| formula | case | theory | remark | result |
|---|---|---|---|---|
| polar Pca2₁ Hf0.5Zr0.5O2 with cation-site Y and anion-site F fractions of 3.12% and 1.56% respectively | σ = 0, Zr16Hf15YO63F SQS (one configuration), monodomain, direction 1 = longest axis, direction 3 = +P defined from the fluorite structure | DFT (PBEsol) | not checked against measurements | piezoelectric tensor component d33 -2.2 pm/V; piezoelectric tensor component d31 -2.4 pm/V; piezoelectric tensor component d32 -2.4 pm/V; piezoelectric tensor component d15 -2.8 pm/V; piezoelectric tensor component d24 8.4 pm/V; d33,f (clamped film, along c) -3.79 pm/V |
| GaN (wurtzite), Zn content 25% and Sn content 25% of cation sites | zero stress, one Ga24Zn12Sn12N48 special quasirandom structure (SQS), single-domain | hybrid DFT (HSE06) | the same calculation in r2SCAN+rVV10 missed its lab check | piezoelectric tensor component d33 4.2 pm/V; piezoelectric tensor component d31 -2.0 pm/V; piezoelectric tensor component d15 -4.1 pm/V; d33,f (clamped film, along c) 3.02 pm/V |